Simulation summary

compound & symmetry & case & theory & calculated electronic band gap [eV] & measured \\
\hline
WZrC2 & P-6 & - & HSE06 hybrid DFT & 0.00 & - \\
Si & Ia-3 & +1% biaxial strain in the (111) plane & GFN1-xTB (tight binding) & 0.00 & unstrained Si (BC8, Ia-3): band gap 0.03 eV (direct) \\
HgRu$_{3}$SiGe & I4/mmm & - & HSE06 hybrid DFT & 0.00 & - \\
Al$_{3}$InBP$_{5}$ & R3m & - & optB88-vdW & 0.28 & - \\
InZn$_{2}$AgSr & Imm2 & - & HSE06 hybrid DFT & 0.00 & - \\
V2C & R-3m & - & DFT-LDA & 0.00 & VC0.5 (alloy, orthorhombic, Pbcn): band gap 0 eV (a metal, no gap) \\
CdAg$_{2}$SiSSe$_{3}$ & Cm & (001) plane strained biaxially by +1% & HSE12 & 1.77 & - \\
TiCu$_{2}$Li$_{2}$S$_{4}$ & I$\bar{4}$2m & - & GW (G0W0 from r²SCAN) & 2.81 & - \\
Al$_{2}$Lu$_{6}$O & Fm$\bar{3}$m & - & HSE06 hybrid DFT & 0.00 & - \\
CuZr$_{2}$As$_{4}$ & P$\bar{4}$m2 & (001) plane strained biaxially by +1.5% & DFT-LDA & 0.00 & - \\
Zn$_{2}$Ni$_{2}$La$_{4}$BC & I4/mmm & - & PBEsol+SOC & 0.00 & - \\
CdCs$_{2}$SeS & Ima2 & - & HSE06 hybrid DFT & 3.00 & - \\